We ran HSE12 on the (11-20) facet of calcium ruthenium trioxide [R-3c, #167] (slab thickness = 8.2 Å) and found that its net magnetic moment μ is 0.40 μB/atom.